Calculated properties

According to r²SCANh, Al₅Sb₃Te₃ (#25) has a calculated minimum vertical gap between the valence and conduction bands of 1.73 eV, a calculated band-gap energy (incl. SOC) of 1.60 eV, a theoretical density of 4.31 g/cm^3 and an energy relative to competing phases of 11 meV atom⁻¹.
At the r2SCAN level, La12Ni23Rh36Ga (P-6m2) shows a theoretical density of 9.76 g/cm^3, an energy relative to competing phases of 10 meV atom⁻¹, an energy of cohesion of 5.28 eV/atom and a DOS at the Fermi level of 0.91 per eV per atom.
According to HSEsol, Ba₂PI (#166) has a calculated minimum vertical gap between the valence and conduction bands of 1.83 eV, a theoretical density of 4.59 g/cm^3 and an energy relative to competing phases of -81 meV atom⁻¹. Experiment gives it a density of 4.48 g/cm³ (anti-α-NaFeO2 type).
At the r2SCAN level, Zr3IrN (Cmcm) shows a formation enthalpy of -1.27 eV/atom.
According to r²SCAN+rVV10, Mg₅In₂Se₈ (#164) has a formation enthalpy of -1.20 eV/atom.
At the r2SCAN level, hexagonal WC (P-6m2) shows a theoretical density of 15.62 g/cm^3, an energy relative to competing phases of -172 meV atom⁻¹, an energy of cohesion of 7.97 eV/atom and a DOS at the Fermi level of 0.14 per eV per atom. In experiments on it, the density is 15.7 g/cm³ (pore-free) and the cohesive energy is 8.31 eV per atom (hexagonal, atomization energy from thermochemical data at 298 K).
At the r2SCAN level, the (112) surface of BaLa2ZnS5 (I4/mcm) shows a surface energy γ of 0.62 J/m².
According to r2SCAN, the (311) surface of ZrFe4Al (F-43m) (slab: large) has an E_ad of S using r²SCAN of -3.21 eV.
At the r2SCAN level, Cu2HgGeSe3S (Cm) shows a calculated energy band gap of 0.00 eV.
At the r2SCAN level, interstitial carbon in Co₂₈Al (#217) shows an interstitial carbon binding energy of -1.27 eV, a lattice volume expansion due to a single carbon interstitial of 4.9 Å^3 and a C-induced change in net cell magnetic moment (one atom added) of -1 Bohr magnetons.
At the RPBE level, the LaZnSbO(102) surface (#129) (remark: on (102), next to La and O) shows a dissociative adsorption barrier of gas-phase H₂ (RPBE) of 0.87 eV, a H₂ dissociation TS energy (RPBE) of 0.87 eV and a RPBE energy of H₂ fragments coadsorbed on neighboring sites of 0.80 eV.
According to r²SCAN+rVV10, a neutral missing tellurium atom in Ag₂ZnGeTe₄ (#82) has a change in net magnetic moment per vacancy of 0.00 Bohr magnetons.
At the r²SCAN+rVV10 level, NiC4O4 (Pa-3) shows a formation enthalpy of -0.66 eV/atom.
At the r2SCAN level, Gd2Ru3Al (P63/mmc) shows an atomic volume of 18.2 A^3/atom.
At the PBEsol level, the (110) surface of HfGe (Pnma) shows a vacuum work function of 3.82 eV.
According to r²SCAN+rVV10, Ba₂HgI₆ (#14) has a formation enthalpy of -1.49 eV/atom.